Simulation summary

magnesium zinc oxide MgZnO₂ in R3̄m, #166, uniaxially strained by -1.6% along [11̄00] / PBEsol (remark: without LO-TO splitting) / highest Γ-point phonon frequency 541 1/cm
Co6TiSiGe5 in P6mm, -0.75% uniaxial strain along [0001] / PBEsol / cell volume per atom 12 A^3/atom